Computed values

crystal; space group; functional; result
BiHRh3; Pm-3m, no. 221; r2SCAN; "mean Bader basin volume (Rh) 15.3 Å³; mean Bader basin volume (Bi) 17.4 Å³; mean Bader basin volume (H) 2.8 Å³"
Cs3GeSe3; C2/c; r2SCAN+rVV10; "mean Bader basin volume (Cs) 38.6 Å³; mean Bader basin volume (Ge) 17.5 Å³; mean Bader basin volume (Se) 41.3 Å³"
Bi4MgRh6; P-6m2, no. 187; r2SCAN; "mean Bader basin volume (Mg) 8.1 Å³; mean Bader basin volume (Rh) 19.5 Å³; mean Bader basin volume (Bi) 21.8 Å³"
PaNH2; Pmmn; r2SCAN; "mean Bader basin volume (Pa) 16.3 Å³; mean Bader basin volume (N) 12.2 Å³; mean Bader basin volume (H) 6.2 Å³"
Ti3Ta3Ir2; R32; r2SCAN; "mean Bader basin volume (Ti) 10.2 Å³; mean Bader basin volume (Ta) 16.4 Å³; mean Bader basin volume (Ir) 24.9 Å³"
Cl6In2PbTl2; C2/m, no. 12; r2SCAN+rVV10; "mean Bader basin volume (Tl) 32.4 Å³; mean Bader basin volume (Pb) 23.9 Å³; mean Bader basin volume (In) 29.6 Å³; mean Bader basin volume (Cl) 32.4 Å³"
HfMnSi; P4/nmm, no. 129; r2SCAN; "mean Bader basin volume (Hf) 14.7 Å³; mean Bader basin volume (Mn) 12.2 Å³; mean Bader basin volume (Si) 19.5 Å³"
RbCdIn6; P4/mmm; r2SCAN; "mean Bader basin volume (Rb) 28.2 Å³; mean Bader basin volume (Cd) 24.6 Å³; mean Bader basin volume (In) 31.0 Å³"
ordered ZrBr1.5Cl1.5; Pm, no. 6; r2SCAN+rVV10; "mean Bader basin volume (Zr) 13.4 Å³; mean Bader basin volume (Br) 36.0 Å³; mean Bader basin volume (Cl) 31.1 Å³"
B4MnMoV2; Pmm2, no. 25; r2SCAN; "mean Bader basin volume (V) 8.7 Å³; mean Bader basin volume (Mo) 12.8 Å³; mean Bader basin volume (Mn) 9.6 Å³; mean Bader basin volume (B) 8.6 Å³"
Mg3Pd2Zn3; Cmcm; r2SCAN; "mean Bader basin volume (Mg) 6.4 Å³; mean Bader basin volume (Pd) 26.0 Å³; mean Bader basin volume (Zn) 20.0 Å³"
C15H18ClIN2O2Pt; P-1, no. 2; r2SCAN+rVV10; "mean Bader basin volume (N) 11.1 Å³; mean Bader basin volume (H) 6.3 Å³; mean Bader basin volume (Pt) 15.2 Å³; mean Bader basin volume (C) 9.7 Å³; mean Bader basin volume (O) 15.0 Å³; mean Bader basin volume (I) 49.5 Å³"
Co3FeGa2; P4/mmm, no. 123; r2SCAN; "mean Bader basin volume (Fe) 10.6 Å³; mean Bader basin volume (Co) 11.9 Å³; mean Bader basin volume (Ga) 11.7 Å³"
Ba2InRh4Sb3; P-4m2, no. 115; r2SCAN; "mean Bader basin volume (Ba) 24.8 Å³; mean Bader basin volume (Rh) 22.3 Å³; mean Bader basin volume (In) 19.9 Å³; mean Bader basin volume (Sb) 24.2 Å³"
Sr6ScRu2O12; C2/m; r2SCAN; "mean Bader basin volume (Sr) 16.7 Å³; mean Bader basin volume (Sc) 7.8 Å³; mean Bader basin volume (Ru) 9.8 Å³; mean Bader basin volume (O) 14.0 Å³"
BaO9Ru3; P2_1/m, no. 11; r2SCAN; "mean Bader basin volume (Ba) 21.7 Å³; mean Bader basin volume (Ru) 9.9 Å³; mean Bader basin volume (O) 12.7 Å³"
Ba2GeIn2; C2/m, no. 12; r2SCAN; "mean Bader basin volume (Ba) 32.0 Å³; mean Bader basin volume (In) 39.2 Å³; mean Bader basin volume (Ge) 34.4 Å³"
FeH3C4PO4; Cc, no. 9; r2SCAN+rVV10; "mean Bader basin volume (Fe) 10.8 Å³; mean Bader basin volume (H) 9.3 Å³; mean Bader basin volume (C) 10.7 Å³; mean Bader basin volume (P) 11.9 Å³; mean Bader basin volume (O) 19.1 Å³"
NbPt8V2; C2/m, no. 12; r2SCAN; "mean Bader basin volume (Nb) 11.5 Å³; mean Bader basin volume (V) 9.2 Å³; mean Bader basin volume (Pt) 17.0 Å³"
CoPdRh6; C2/m, no. 12; r2SCAN; "mean Bader basin volume (Co) 10.1 Å³; mean Bader basin volume (Rh) 14.1 Å³; mean Bader basin volume (Pd) 14.0 Å³"
C2CuO6Sr; P-1, no. 2; r2SCAN+U; "mean Bader basin volume (Sr) 16.9 Å³; mean Bader basin volume (Cu) 9.8 Å³; mean Bader basin volume (C) 3.2 Å³; mean Bader basin volume (O) 14.1 Å³"
EuIn2Pd; Cmcm, no. 63; r2SCAN; "mean Bader basin volume (Eu) 21.0 Å³; mean Bader basin volume (Pd) 23.4 Å³; mean Bader basin volume (In) 24.9 Å³"
Au2BaGeSn; P4/nmm, no. 129; r2SCAN; "mean Bader basin volume (Ba) 26.2 Å³; mean Bader basin volume (Au) 26.5 Å³; mean Bader basin volume (Sn) 23.8 Å³; mean Bader basin volume (Ge) 19.9 Å³"
LaAgZn3; P63/mmc; r2SCAN; "mean Bader basin volume (La) 23.8 Å³; mean Bader basin volume (Ag) 20.2 Å³; mean Bader basin volume (Zn) 19.1 Å³"